compound, symmetry, case, measured, theory, remark, result
tetragonal lanthanum copper oxytelluride, P4/nmm, "neutral tellurium vacancy, calculated in a cell of 32 atoms", undoped LaCuOTe (P4/nmm): band gap 2.4 eV (indirect), HSE06 hybrid DFT, -, calculated widest DOS gap near the Fermi level EF 1.700 eV; calculated ε(lowest unoccupied) − ε(highest occupied) 1.700 eV
Fe4CoIr7, Cmmm, -, -, HSEsol, not the ground state, atomic volume 13.4 A^3/atom
tetragonal HoMn₂Si₂, I4/mmm, "germanium dopant on a silicon site, x_Ge = 25%", -, GGA-PBEsol, -, DOS within ~0.4 eV of EF 1.416 states/eV per atom; degree of spin polarisation around EF -62.86 %; net magnetic moment of the simulation cell (spin only) 14.59 μ_B; maximum local spin moment 3.668 μ_B
monoclinic Be₂HgZn₃S₆(100), C2, 5.6-Å-thick slab, -, r2SCAN meta-GGA, -, electron affinity (EA) 3.66 eV
monoclinic NaO₂Br, P2₁/c, -, -, r2SCAN meta-GGA, -, calculated minimum direct energy gap 2.494 eV
orthorhombic Rb₂PbO₃(110), Pnma, 7.9-Å-thick slab, -, HSE03, -, calculated bandgap energy 2.94 eV
monoclinic Ti₁₀PdPt, C2/m, -, -, WC, doubtful: it includes the strain energy of another functional's geometry, Ti₅Pd–Ti₅Pt mixing energy (Cmmm endmembers as reference) -2.090 meV/atom
hexagonal Mn₃N(112̄0), P6̄m2, 7.7-Å-thick slab, -, GGA-PBEsol, doubtful, net magnetic moment μ 0.50 Bohr magnetons per atom
tetragonal TiV₅Pt₂, P4̄m2, -, -, HSE06 hybrid DFT, -, bulk modulus K 236 GPa
cubic HfNbMn₂, Fm3̄m, -, -, DFT-LDA, -, calculated bandgap energy 0.00 eV
RhCoPd2As2, P-4m2, "Zn substituting for Pd, 1 in 8", -, GGA-PBEsol, -, DOS within ~0.4 eV of EF 0.397 states/eV per atom
rhombohedral H₃OBr, R3m, "2D form, 3 ML", -, r2SCAN+rVV10, doubtful, valence band maximum below the vacuum level 7.91 eV